First-principles data

An O atom (bonded to 2 Ga and 2 Zn at 1.87 to 2.29 Å) in a-In–Ga–Zn–O with cation ratio In:Ga:Zn = 1:1:2 (non-defective cell, melt-quench realization 8) was studied in DFT (r2SCAN) (remark: such values missed their lab check; a learned potential made the glass), where its quadrupole coupling C_Q of ¹⁷O equals 3.86 MHz and its field-gradient asymmetry η equals 0.40.
a 4-atom Fe cluster on bare RuO2(110) (lowest form found, unreacted with the surface) was studied in DFT (PBEsol) (remark: the same calculation in r2SCAN+rVV10 missed its lab check; the slab's magnetism may be an artefact), where its binding energy per atom against isolated adatoms (positive if bound) equals 0.48 eV, its energy per atom relative to the bulk metal equals 0.88 eV, its binding energy per atom against free atoms (positive if bound) equals 4.78 eV and its energy to split into adsorbed clusters of 2 and 2 atoms equals 0.97 eV.
The reaction O-ZnEt* + O → O-ZnO* + Et (ligand's substitution by a radical; following O-H* + ZnEt2 → O-ZnEt* + C2H6; the grafted Zn is bonded to one O and one OH of the surface) on hydroxylated wz-ZnO(0001) with 5.6 bridging OH per nm² (periodic surface cell, 1.08 nm²) was studied in RPBE//r2SCAN+rVV10 (remark: not checked against measurements; charge probably enters the slab's conduction band, so it's sensitive to the k-mesh and method; its electronic state is in doubt; the polar slab has an unscreened field; the surface has already gained unpaired spins), where its adsorption energy before reaction (negative if bound) equals -1.72 eV.
Within DFT (r2SCAN), an In atom (bonded to 4 O and 1 H; to 6 O without the defect; 1.97 Å from the defect) at an O vacancy holding two H (charge 0; as two H on metals; the missing O was bonded to 1 In, 2 Ga and 1 Zn; nearest metals Ga at 1.7 Å, Zn at 1.8 Å, In at 2.2 Å, Ga at 3.1 Å and In at 3.7 Å) in a-In–Ga–Zn–O with cation ratio In:Ga:Zn = 2:1:1 (remark: not checked against measurements; a learned potential made the glass; with the core hole its sign may differ) is found to have an initial-state In 1s binding-energy shift (relative to its element's mean in the defect-free film) of 0.39 eV and an initial-state In 1s binding-energy shift (relative to the same atom without the defect) of 0.14 eV.